DFT results

We ran HSE06 on AuBiOS (Cmme) and found that its electronic DOS in a window of about ±0.4 eV centered on the Fermi energy is 0.023 states/eV per atom.
When substitutional hafnium on the tantalum site (Hf_Ta) in Ta2NbIn2Se6 (C2) (site fraction 1/6) is calculated with HSE06 (remark: doubtful: the cells may differ in a second way, such as a distortion that only some of them made, so their differences needn't come from the stated change), the substitution energy is -0.90 eV.
When Ba2Sr2PbGeS8 (Pm) is calculated with r2SCAN, the reflectance at 589 nm is 16.66 %, the n(589 nm) is 2.364, the Im(ñ) at 589 nm is 0.170, the n(193 nm) is 2.489 and the Im(ñ) at 193 nm is 1.698.
We ran r²SCAN+rVV10 on neutral antisite nickel on the manganese sublattice (Ni_Mn) in Ac2MnNiO6 (C2/m) (relative to the pure elements, supercell of 40 atoms) and found that its defect formation energy is 3.68 eV.
When a neutral carbon interstitial (C_i) in In4Bi3 (R-3) (28 atoms per supercell) is calculated with SG4, the electronic DOS in a window of about ±0.4 eV centered on the Fermi energy is 0.472 states/eV per atom.
When MgTa2O6 (C2/m) is calculated with WC (remark: doubtful: it includes the strain energy of another functional's geometry), the ΔEf is -2.83 eV atom⁻¹.
We ran r2SCAN on ZrNbFeCo3 (R3m) (remark: doubtful) and found that its magnetization M is 0.72 μB per atom.
When the (110) surface of CsUAuTe3 (Cmcm) (12.5 Å film) is calculated with r2SCAN, the ionization potential is 4.74 eV.
When a (100)-oriented LaPdGa2Si surface (Imm2) (d_slab = 6.3 Å) is calculated with r²SCAN+SOC, the surface energy γ is 1.23 J/m^2.
We ran HISS on a (11-20)-oriented Mg2CdZnTe4 surface (R3m) (d_slab = 11.2 Å) and found that its calculated minimum direct band gap is 3.034 eV.
We ran r2SCAN on the (11-20) surface of RuCo3Cu (R3m) (5.1 Å film) and found that its work function is 4.42 eV.
We ran HSE06 on a (11-20)-oriented ScCo2ZnGe2 surface (P-3m1) (d_slab = 7.9 Å) and found that its work function is 4.40 eV.